PBEsol on HSE06 geometries gives the (Si(Hf) + Si(Hf)) complex in monoclinic HfO2 (P21/c, no. 14) (charge -1, spin 1/2, about C1 symmetry, nucleus: O with 1 Si at 1.68 Å and 2 Hf at 2.10 to 2.18 Å, 1.68 Å from the atom with the most spin) (remark: this charge is never the stable one) a ¹⁷O isotropic hyperfine coupling constant of -46.8 MHz, an anisotropic ¹⁷O hyperfine coupling constant b (A∥ = a + 2b) of -9.12 MHz, a ¹⁷O NQCC of -2.67 MHz and a spin density integrated over the atom's Voronoi cell of 0.058 electrons.